| Formula | Symmetry | Case | Functional | Remark | Result | experiment |
|---|---|---|---|---|---|---|
| ZrSn2PtS8 | P3m1 | +2% uniaxial strain along [1-100] | r²SCAN+rVV10 | doubtful | electron effective mass m* 0.67 m0 | - |
| AgNi<sub>8</sub>In<sub>3</sub> | R3m | - | BEEF-vdW | doubtful: it includes the strain energy of another functional's geometry | enthalpy of formation 0.0 eV per atom | - |
| GeBi2Te4 | I-4m2 | - | r²SCAN | - | density 7.067 g cm⁻³; avg. NN distance r<sub>NN</sub> 3.044 Å; cell length a 6.203 Å; unit-cell edge length c 12.22 Å; mean bond length between the Bi site and its 6 nearest neighbours 3.115 Å | GeBi2Te4 (trigonal, R-3m): density = 7.512 g/cm³ (calculated from X-ray cell) |
| CuTa<sub>2</sub>Sb<sub>3</sub> | P-4m2 | - | optB88-vdW | - | elastic stiffness constant C<sub>33</sub> 230.9 GPa; elastic stiffness constant C<sub>44</sub> 72.36 GPa; Poisson's ratio (Voigt–Reuss–Hill average) 0.262; polycrystalline longitudinal sound velocity 4.517 km/s; polycrystalline shear wave velocity 2.567 km/s; Θ<sub>D</sub> (elastic) 310.9 K | - |
| La<sub>2</sub>Ti<sub>2</sub>HfZrPt<sub>4</sub> | C222 | - | r²SCAN | - | enthalpy of formation -1.0 eV per atom | - |
| SrSnZr<sub>2</sub>O<sub>6</sub> | R3 | at p = 8 GPa | LAK | doubtful | direction-averaged hole mass m<sub>h</sub> (harmonic mean) 3.324 m0 | - |
| zirconium dodecaboride | Fm-3m | (001)-plane biaxial strain: +1% | OFR2 | - | DOS within ~0.4 eV of E<sub>F</sub> 0.103 states/eV per atom; E<sub>strained</sub> − E<sub>unstrained</sub> 2.297 meV/atom; half-trace of the in-plane stress tensor (compression negative) 4.952 GPa | - |
| RbAuTeSe<sub>2</sub> | C2/c | keeping the CsAuTeSe<sub>2</sub> lattice | r²SCAN | - | Hill-averaged shear modulus G<sub>H</sub> 4.07 GPa; Young's modulus E in the Hill approximation 10.43 GPa; Poisson's ratio (Voigt–Reuss–Hill average) 0.282; polycrystalline longitudinal sound velocity 1.585 km/s; polycrystalline shear wave velocity 0.873 km/s | - |
| Ag3TaSSe3 | R3m | +1% biaxial strain in the (11-20) plane | r²SCAN | - | calculated smallest valence-to-conduction band gap at the same k-point 2.346 eV | - |
| Pu3Ge | P4mm | - | PET-OMat-S (machine-learned potential) | doubtful | elastic stiffness constant C<sub>44</sub> 62.26 GPa; maximum zone-centre vibrational frequency of the computational cell 155.8 cm^-1; Poisson's ratio (Voigt–Reuss–Hill average) 0.110; polycrystalline longitudinal sound velocity 2.404 km/s; polycrystalline shear wave velocity 1.591 km/s; Θ<sub>D</sub> (elastic) 185.7 K | - |
| CuSnSb<sub>2</sub> | I-42d | - | r²SCAN | - | cell length a 6.193 Å; unit-cell edge length c 12.32 Å; density 5.985 g cm⁻³; avg. NN distance r<sub>NN</sub> 2.606 Å; minimum first-shell coordination distance d<sub>min</sub> of Sb 2.526 Å; maximum distance from Sb to its first-shell neighbors 2.526 Å | - |
| MoPd<sub>8</sub> | I4/mmm | - | MACE-MPA-0 (machine-learned potential) | - | elastic stiffness constant C<sub>44</sub> 90.52 GPa; Poisson's ratio (Voigt–Reuss–Hill average) 0.330; polycrystalline longitudinal sound velocity 4.794 km/s; polycrystalline shear wave velocity 2.414 km/s; Θ<sub>D</sub> (elastic) 324.2 K | - |
| CsFeI<sub>3</sub> | P6<sub>3</sub>/mmc | ferromagnetic configuration | HISS | - | calculated energy band gap 3.8 eV | - |
| Rb2Na3Br5 | C2/m | - | PET-OMat-S+D3(BJ) (machine-learned potential) | - | bulk modulus 17 GPa | - |
| Fe<sub>2</sub>CoNi | P4/mmm | - | GGA-PBEsol | - | DOS within ~0.2 eV of E<sub>F</sub> 1.124 states/eV per atom; mean Fermi velocity ⟨v<sub>F</sub>⟩ 3.002 10⁵ m/s; spin polarization P close to the Fermi level -36.47 %; Hill-averaged shear modulus G<sub>H</sub> 72.12 GPa; Young's modulus E in the Hill approximation 190.9 GPa; elastic stiffness constant C<sub>11</sub> 215.1 GPa | - |
| Na<sub>2</sub>CoS<sub>2</sub> | Ibam | - | LDA | - | magnetic moment per atom 0.6 μ_B/atom | - |